First-principles data

Task: estimate the DFT (PBE) result for IrPtCu₆ (P-6m2) (remark: doubtful: it includes the strain energy of another functional's geometry).
Answer: formation enthalpy 0.05 eV/atom

Q: What does DFT (PBE) give for InGaO₃ II?
A: The calculated electronic band gap is 1.24 eV.
Experiment gives InGaO3 (β-Ga2O3 type, C2/m) a band gap of 3.3 eV (approximate).